Calculated properties

Crystal; Functional; Remark; Result
I-42d ZnSiAs2(110) on I-42d CuGaSe2(110); DFT-HSE06; not checked against measurements; "valence band discontinuity ΔE_v (positive if higher in the film) 0.22 eV; conduction band discontinuity ΔE_c (positive if higher in the film) 0.54 eV"
a-Al2O3 with a crystalline W3Tl overlayer, with 4.5 interfacial O atoms per nm²; r2SCAN with HSE06 band edges; "a learned potential made the glass; doubtful"; p-type SBH 3.807 eV